First-principles data

the reaction SiF4* → SiF3* + F* on Mo(321); RPBE//rev-vdW-DF2 (remark: not checked against measurements); reaction energy relative to isolated adsorbed species, without coadsorbate interactions -1.39 eV
amorphous SiO2 of ordinary density, built by bond switching, reaction Si-O + H2O → Si-OH + H-O of one molecule with one Si-O bond, at one 1.62 Å bond picked for a low transition state, with the attacked Si bonded to 4 O, and the leaving O to 2 Si at an angle of 122° to the bond; rev-vdW-DF2 on r²SCAN+rVV10 geometries (remark: the same calculation in r2SCAN+rVV10 missed its lab check on reaction energies; the glass is a bond-switching model; the attacked bond doesn't fully break); product-state energy with the free molecule plus empty glass as the zero of energy (negative = more stable) -0.03 eV